Calculated properties

rutile TiO2 (#136), Co_Ti, charge -1, spin 2, about D2h symmetry, nucleus: Ti with 6 O at 1.94 to 1.99 Å, 3.55 Å from the atom with the most spin, mean of 4 alike / DD-PBE0 on HSE06 geometries (remark: hardly checked against measurements for such a metal; the ground state is unsure) / ⁴⁷Ti isotropic hyperfine coupling constant -0.15 MHz / axial component of the ⁴⁷Ti hyperfine tensor, (A∥ − a_iso)/2 -0.19 MHz
AlN, Ti_Al, charge 0, spin 1/2, about Cs symmetry, nucleus: Ti with 4 N at 1.96 to 2.06 Å, part of the defect and with the most spin / r2SCAN on HSE06 geometries (remark: transition-metal guests' couplings missed their lab check; much of the isotropic part may be the PAW potential's error; the orbital term is left out, and may be large; in a test radical the isotropic part was over 25% off the all-electron value) / ⁴⁷Ti isotropic hyperfine coupling constant 22.4 MHz
HfZrO4 (#7), Ti_Hf–H_i pair, polar orthorhombic phase, Hf and Zr in alternate (001) planes, charge 0, spin 1/2, about C1 symmetry, nucleus: Ti with 7 O at 2.08 to 2.36 Å and 1 H at 2.30 Å, part of the defect and with the most spin / r2SCAN on HSE06 geometries (remark: transition-metal guests' couplings missed their lab check; much of the isotropic part may be the PAW potential's error; the orbital term is left out, and may be large; in a test radical the isotropic part was over 25% off the all-electron value) / ⁴⁷Ti isotropic hyperfine coupling constant 25.4 MHz
hafnon (HfSiO4), P_Si–Ti_Hf pair, charge -3, spin 1, about C1 symmetry, nucleus: Ti with 7 O at 2.10 to 2.44 Å, part of the defect and with the most spin / DD-PBE0 on HSE06 geometries (remark: transition-metal guests' couplings missed their lab check; much of the isotropic part may be the PAW potential's error; the orbital term is left out, and may be large) / ⁴⁷Ti isotropic hyperfine coupling constant 41.6 MHz